Simulation summary

Formula & Symmetry & System & Method & Remark & Result \\
\hline
LiTiSi₂O₆ pyroxene & - & (001) surface, 7.4 Å film & r²SCAN+D3(BJ) & - & largest atomic spin magnetic moment 0.492 Bohr magnetons \\
MnCo3Ga2 & Cmmm & (010) surface, 5.9 Å film & HSE06 & - & largest atomic spin magnetic moment 3.490 Bohr magnetons \\
cubic HfCrFeAl & #216 & (110) surface, 8.6 Å film & PBEsol & - & largest atomic spin magnetic moment 2.783 Bohr magnetons \\
monoclinic SrCaNi₄F₁₂ & #12 & - & r2SCAN & - & largest atomic spin magnetic moment 1.756 Bohr magnetons; optical transition energy (median) 13.61 eV; mixing enthalpy with respect to P3̄1m SrNi₂F₆ and P3̄1m CaNi₂F₆ 5.638 meV atom⁻¹ \\
tetragonal PbTiO₃ & #99 & vanadium-for-Ti substitution, 8.33% V & HSE06 & doubtful: differences from other cells or methods may come from unequal k-meshes, smearings or other settings & largest atomic spin magnetic moment 0.772 Bohr magnetons \\
monoclinic Sc₂CrF₈ & #12 & (110) surface, 10.2 Å film & N12 & - & largest atomic spin magnetic moment 3.649 Bohr magnetons \\
cubic Cs₂RbCrF₆ & #225 & - & r2SCAN & - & largest atomic spin magnetic moment 2.552 Bohr magnetons \\
Sr4FeSbO8 & Cmmm & - & SCAN+rVV10 & not the ground state & largest atomic spin magnetic moment 4.108 Bohr magnetons \\
triclinic MnAs₂F₁₂ & #2 & ultrathin sheet, 1 layer & LDA+U & - & largest atomic spin magnetic moment 4.630 Bohr magnetons \\
trigonal Ti₄Cr₂C₃N₃ & #156 & - & HSE06 & - & largest atomic spin magnetic moment 2.460 Bohr magnetons \\
monoclinic ZrMoO₅ & #15 & point defect Cl_O (site 2 of 3), 1 in 20 & r2SCAN & doubtful: the result may have an error that comes from the set-up or the analysis & largest atomic spin magnetic moment 0.463 Bohr magnetons \\
rhombohedral Mg₂₄CSe₂₃ & #146 & - & r2SCAN & - & largest atomic spin magnetic moment 1.199 Bohr magnetons \\